GaAs (F-43m, no. 216), (111) extrinsic stacking fault
functional: r2SCAN meta-GGA
remark: not checked against measurements
fault energy per unit area: 50.9 mJ/m²
unrelaxed fault energy: 52.8 mJ/m²

InP (F-43m, no. 216), (111) intrinsic stacking fault
functional: LDA on r²SCAN geometries
fault energy per unit area: 23.1 mJ/m²

ZnO (P63mc), I2 stacking fault on (0001), under 3% tensile strain along the plane's normal, counting the work against that constant stress
functional: PBEsol on r²SCAN geometries
remark: not checked against measurements
fault energy per unit area: 41.8 mJ/m²